Computed values

We ran r2SCAN on Sr5Ag2O8 (I4/mmm) and found that its frequency of the highest polar LO mode is 600 1/cm.
When podlesnoite (BaCa2C2O6F2) is calculated with r2SCAN, the frequency of the highest polar LO mode is 1567 1/cm.
We ran r2SCAN on GaInZnSe2S2 (C2) and found that its frequency of the highest polar LO mode is 355 1/cm.
When CoSr2F6 (P21/c) is calculated with r2SCAN+U and HSE06, the frequency of the highest polar LO mode is 485 1/cm.
We ran r2SCAN on Li4Be3P3O12Cl sodalite and found that its frequency of the highest polar LO mode is 1157 1/cm.
When AgPtF5 (C2/c) is calculated with r2SCAN, the frequency of the highest polar LO mode is 601 1/cm.
When Ca4TbO10B3 (Cm) is calculated with r2SCAN, the frequency of the highest polar LO mode is 1363 1/cm.
We ran r2SCAN and r2SCAN+rVV10 on 2H-MoSe2 and found that its frequency of the highest polar LO mode is 355 1/cm.
We ran r2SCAN on β-MoZnO4 and found that its frequency of the highest polar LO mode is 899 1/cm.
When Mg3AsP (P21/m) is calculated with r2SCAN and r2SCAN+rVV10, the frequency of the highest polar LO mode is 447 1/cm.
When C20H18F4N2NiO6 (P-1) is calculated with r2SCAN+rVV10 and HSE06, the frequency of the highest polar LO mode is 3237 1/cm.
When K2ZnCr4O14·2H2O (P-1) is calculated with r2SCAN, the frequency of the highest polar LO mode is 3554 1/cm.
When Sn3Sr2O8 (C2/m) is calculated with r2SCAN, the frequency of the highest polar LO mode is 643 1/cm.
We ran r2SCAN and r2SCAN+rVV10 on SmKTe2 (R-3m) and found that its frequency of the highest polar LO mode is 170 1/cm.
When AlAg2BSe4 (I-4) is calculated with r2SCAN, the frequency of the highest polar LO mode is 554 1/cm.
We ran r2SCAN on Ta2Ca2O7 (Cmc21) and found that its frequency of the highest polar LO mode is 883 1/cm.
We ran r2SCAN and HSE06 on RuScSbO6 (P42nm) and found that its frequency of the highest polar LO mode is 792 1/cm.
We ran r2SCAN+U and HSE06 on strontium hexaferrite (Fe12SrO19) and found that its frequency of the highest polar LO mode is 716 1/cm.
When AlScBa2Se5 (Cmc21) is calculated with r2SCAN and r2SCAN+rVV10, the frequency of the highest polar LO mode is 417 1/cm.
When alpha-B2O3 (P3121) is calculated with r2SCAN, the frequency of the highest polar LO mode is 1588 1/cm.
We ran r2SCAN and r2SCAN+rVV10 on Ge3TeSe2 (P3m1) and found that its frequency of the highest polar LO mode is 204 1/cm.
When KErP2S7 (P21/c) is calculated with r2SCAN, the frequency of the highest polar LO mode is 641 1/cm.
When Ag2GaBS4 (I-4) is calculated with r2SCAN, the frequency of the highest polar LO mode is 629 1/cm.
When AlBiBr6 (P-1) is calculated with r2SCAN and r2SCAN+rVV10, the frequency of the highest polar LO mode is 442 1/cm.
When Ba2MoO5 (Pna21) is calculated with r2SCAN, the frequency of the highest polar LO mode is 833 1/cm.
We ran r2SCAN and HSE06 on IrPdF6 (R-3) and found that its frequency of the highest polar LO mode is 640 1/cm.
When SrZnFeP2O8 (P-1) is calculated with r2SCAN+U and HSE06, the frequency of the highest polar LO mode is 1183 1/cm.
When hexagonal K2GeF6 (P63mc) is calculated with r2SCAN, the frequency of the highest polar LO mode is 641 1/cm.
We ran r2SCAN on BaGeB2S6 (P1) and found that its frequency of the highest polar LO mode is 710 1/cm.
When MgNiO2 (P4/mmm) is calculated with PBEsol+U, the frequency of the highest polar LO mode is 634 1/cm.
We ran r2SCAN+U and HSE06 on YBi3Cr4O12 (Pm) and found that its frequency of the highest polar LO mode is 681 1/cm.
When cubic double perovskite TaScBa2O6 is calculated with r2SCAN, the frequency of the highest polar LO mode is 693 1/cm.